Compound; Symmetry; Theory; Remark; Formation energy per atom [eV per atom]
Sn2ZrSe4Te2; P-3m1, trigonal; DFT (r2SCAN); doubtful: it includes the strain energy of another functional's geometry; -0.7
ZrNiSi; P63mc; RPA@r2SCAN; -; -0.8
Rh8Li3ZnGe4; I4/mmm, tetragonal; DFT (r2SCAN); -; -0.5
cubic perovskite GeTiO3; -; DFT (r2SCAN); -; -2.1
Al8AsP3Sb4; C2; SOGGA11; doubtful: it includes the strain energy of another functional's geometry; -0.4
KIBr2; R-3m, rhombohedral; SCAN; doubtful: it includes the strain energy of another functional's geometry; -1.2
Bi2FeScO6; P4/mmm; DFT (PBEsol); -; -1.6
Ti2MoAl; P4/mmm, tetragonal; MACE-MPA-0 (machine-learned potential); -; -0.3
Ta6V2Pd; Immm, orthorhombic; PET-OMAD-S (machine-learned potential); -; -0.1
Ga2TeSe; P-3m1, trigonal; PET-OMAD-S+D3(BJ) (machine-learned potential); -; -0.4
Nb3Cr3C2N4; P3m1; MACE-MPA-0 (machine-learned potential); -; -0.5
silver copper sulfide; Cmcm, orthorhombic; PET-MAD-S 1.6 (machine-learned potential); -; -0.2
Sc3Ni; Cmcm, orthorhombic; rMS-RPBEl; doubtful: it includes the strain energy of another functional's geometry; -0.2
Sr4Ir4Ga2SnGe; I4mm, tetragonal; DFT (LDA); doubtful: it includes the strain energy of another functional's geometry; -0.5
CsLaCdS3; Cmcm, orthorhombic; PET-MAD-S 1.6+D3(BJ) (machine-learned potential); -; -1.8
GaVSe4; P1, triclinic; PET-OMat-S (machine-learned potential); -; -0.4